Calculated properties

* La2Cu2GeGa [P-6m2]: GGA-PBEsol lowest zone-center optical phonon frequency (negative if imaginary) 38.01 1/cm, phonon contribution to the basal-plane electrical resistivity at 300 K 77.64 μΩ-cm, phonon-limited resistivity along the c axis at 300 K 261.8 μΩ-cm, dimensionless electron–phonon coupling λel-ph 1.205, electron mean free path at 300 K 3.106 nm
* aluminum thiophosphate (AlPS4) [I222]: LDA (remark: doubtful: it relaxed to a cell whose proportions differ from the given one's by over 8%) enthalpy of formation -0.69 eV atom⁻¹
* ordered Sn0.375Si0.125Ge0.5 [R3m]: r²SCAN-L DOS near EF (about ±0.2 eV) 0.117 states/eV per atom
* intermetallic LaAu2Ga2 [I4/mmm]: PET-OMat-S (machine-learned potential) (remark: without LO-TO splitting) ω_max(Γ) 216 1/cm
* intermetallic Y2AgSn [Fm-3m]: GGA-PBEsol mean atomic volume 24.2 Å3/atom
* Ba2Au4ZnGaIn2 [C222]: r²SCAN lattice parameter along the a axis 6.430 Å, b-axis lattice constant 11.82 Å, c 6.505 Å, mass density 9.588 g/cc, mean nearest-neighbor separation 2.893 Å, shortest Ga–neighbor distance in the first coordination shell 2.732 Å
* AsTeBr [P63mc]: vdW-DF-C09 calculated band-gap energy 0.84 eV
* intermetallic RuGa2Al6 [P-62m]: HSE06 enthalpy of formation -0.27 eV atom⁻¹